First-principles data

transition-state theory on ωB97M-V//r²SCAN+rVV10 run on amorphous SiO2 with 4.1×10¹⁴ OH/cm², methanethiol adsorbed, 1.45 nm² cell (remark: not checked against measurements; one patch of a glass that a learned potential made; the slab has a lower form) finished: Arrhenius activation energy for molecular desorption (250 °C) = 0.54 eV, log10(k_des/s⁻¹) for molecular desorption at 150 °C = 9.1, log10(k_des/s⁻¹) for molecular desorption at 250 °C = 10.4, log10(k_des/s⁻¹) for molecular desorption at 350 °C = 11.2, log10(k_des/s⁻¹) for molecular desorption at 450 °C = 11.8